{"formula": "Hf2GaSb3", "sg": "P-4m2, No. 115", "case": "(112) slab", "xc": "r²SCAN", "surface energy γ [J m-2]": 1.06}
{"formula": "CsK2Ag3As2", "sg": "R-3m, No. 166", "xc": "HSE06", "calculated smallest direct gap [eV]": 1.55}
{"formula": "Mg2V3O8", "sg": "P63mc", "xc": "r²SCAN+U with independent particles and r²SCAN+U's gap", "spread of the absorption onset energy E_onset between polarisations [eV]": 0.64, "ion-clamped dielectric constant within the independent-particle approximation (IPA)": 6.40, "α at λ = 589 nm [per μm]": 3.43, "maximum theoretical power conversion efficiency (PCE) of a solar absorber layer 30 nm thick [%]": 7.54}
{"formula": "Th2(CN2)N2", "sg": "P-3m1", "case": "temperature: 300", "xc": "HSE06", "κL along the highest-κL direction (BTE, HSE06, 300 K) [W/m-K]": 10.59, "isotopically pure mean κL at room temperature (HSE06, BTE) [W/m-K]": 8.69, "fraction of the scattering of heat-carrying phonons arising from four-phonon (4ph) processes in an HSE06 Boltzmann transport calculation at room temperature [%]": 15.0, "cutoff MFP giving half of the total lattice thermal conductivity at room temperature by the BTE with the HSE06 hybrid functional [nm]": 32.2, "lattice thermal conductivity κa at room temperature (Boltzmann transport, HSE06 hybrid functional) [W/m-K]": 10.59, "bb component of the lattice thermal conductivity tensor at room temperature (BTE with HSE06 force constants) [W/m-K]": 10.59}
{"formula": "scheelite-type barium molybdate", "sg": "I41/a, No. 88", "xc": "r²SCAN", "LTC in the direction of easiest heat flow at room temperature from the phonon Boltzmann equation at the r2SCAN level [W/m-K]": 2.75}
{"formula": "actinium oxychloride", "sg": "P4/nmm, No. 129", "xc": "r²SCAN", "κ_lat along the a axis at room temperature from the phonon Boltzmann equation in r2SCAN [W/m-K]": 7.14, "κL along b at room temperature (r2SCAN, phonon BTE) [W/m-K]": 7.14, "lattice thermal conductivity along [001] at room temperature obtained by solving the BTE with r2SCAN force constants [W/m-K]": 2.20, "thermal-conductivity-weighted median phonon mean free path at room temperature from r2SCAN BTE calculations [nm]": 15.3, "r2SCAN-BTE orientationally averaged lattice thermal conductivity at room temperature in the isotopically pure limit [W/m-K]": 5.54, "four-phonon contribution to the total scattering rate of heat-carrying phonons at room temperature (BTE, r2SCAN) [%]": 9.4}
{"formula": "Li3La2Ni2", "sg": "Cmmm, No. 65", "xc": "linear response in PBEsol", "EPC constant λ": 0.61}
{"formula": "RbGa3", "sg": "I-4m2", "xc": "HSE06", "calculated smallest direct gap [eV]": 0.78}
{"formula": "MnZn8", "sg": "I4/mmm, No. 139", "xc": "r²SCAN", "crystallographic density Dx [g/cm3]": 7.58, "E_hull (compound itself excluded from the hull) [meV/atom]": 24, "crystal binding energy relative to isolated atoms [eV/atom]": 1.69, "D(EF) [per eV per atom]": 0.29}
{"formula": "CuInSnSe4", "sg": "Imma, No. 74", "xc": "r²SCAN", "formation energy [eV/atom]": -0.49}
{"formula": "Ba3Pt2Zn3", "sg": "Cmcm", "xc": "r²SCAN", "V/N [Å3/atom]": 28.3}
{"formula": "TbWFe11", "sg": "Imm2, No. 44", "xc": "r²SCAN", "remark": "4f moments left out", "max. atomic moment [μB]": 2.93, "saturation magnetization [T]": 1.74, "magnitude of the spin polarization at the Fermi level [%]": 4, "min(E_non-FM) − EFM [meV per magnetic atom]": 63}
{"formula": "ordered ZnTe0.5Se0.5", "sg": "I-42d, No. 122", "xc": "r²SCAN", "modulus of elasticity in shear [GPa]": 28, "elastic modulus (E) [GPa]": 71}
{"formula": "CuGa5Se4S4", "sg": "P-42m, No. 111", "xc": "DD-r²SCANH with spin-orbit coupling", "minimum direct energy gap less the fundamental gap with the dielectric-dependent hybrid DD-r²SCANH [eV]": 0.19}
{"formula": "Tl2GeS3", "sg": "P-1", "xc": "r²SCAN", "V/N [Å3/atom]": 27.8}
{"formula": "US2O9", "sg": "P-1", "xc": "Boltzmann equation in r²SCAN+rVV10", "coherence fraction κC/(κP + κC) at room temperature from r2SCAN BTE calculations [%]": 20.90, "max/min LTC anisotropy at room temperature (DFT-r2SCAN + BTE)": 1.65, "worst-direction phonon thermal conductivity kph at room temperature (Boltzmann transport, r2SCAN) [W/m-K]": 1.03, "average relative linewidth ⟨Γ/ω⟩ at room temperature from the r2SCAN phonon Boltzmann equation [%]": 4.75, "average lattice thermal conductivity at room temperature (r2SCAN+rVV10) [W/m-K]": 1.33}